First-principles data

Task: estimate the transition-state theory on r2SCAN+rVV10 result for bis(tert-butylimido)bis(dimethylamido)molybdenum adsorbed on a full inhibitor layer of butanethiol (bound by BuSH → C4H9S* + ½ H2; 6.1 per nm²) on clean (110) facet of W (1.48 nm² surface unit cell, gas-phase pressure of 10 Pa) (remark: not checked against measurements; with estimated vibrations).
Answer: base-10 logarithm of the equilibrium fractional coverage of the intact adsorbate at 250 °C, without reactions -11.1

Q: What does transition-state theory on r2SCAN+rVV10 give for tris(cyclopentadienyl)lanthanum adsorbed on a full inhibitor layer of butanethiol (bound by BuSH + OH* → C4H9S* + H2O; 3.3 per nm²), less one molecule per cell, on a-HfO₂ with an OH site density of 6.7 sites/nm² (1.19 nm² surface unit cell, gas-phase pressure of 10 Pa) (remark: not checked against measurements; one patch of a glass that a learned potential made; with estimated vibrations)?
A: The base-10 logarithm of the equilibrium fractional coverage of the intact adsorbate at 250 °C, without reactions is -1.1.

Q: What does rev-vdW-DF2//r2SCAN+rVV10 give for Mo(CO)6 adsorbed on a full inhibitor layer of butylphosphonic acid (bound by BuPO3H2 → PC4H10O3* + ½ H2; 5.6 per nm²) on clean TiN (100) facet (1.78 nm² supercell) (remark: not checked against measurements)?
A: The adsorption energy for molecular (undissociated) adsorption, negative if favourable is -0.24 eV.

Task: estimate the transition-state theory on rev-vdW-DF2//r2SCAN+rVV10 result for the reaction MoO2Cl2 → MoO2Cl* + Cl* at a full inhibitor layer of acetic acid (bound by AcOH → C2H3O2* + ½ H2; 6.7 per nm²) on bare Cu(111) (1.48 nm² cell, gas at 10 Pa) (remark: not checked against measurements; from a constrained structure, not a true saddle; the inhibitors move aside, over an unknown barrier; the top may be a constrained point on the way into the layer; with estimated vibrations).
Answer: log10 of the forward rate constant from the adsorbed state (s⁻¹) at 400 °C 7.6 and common logarithm of the rate coefficient for the reverse process (per second) at 400 °C 6.5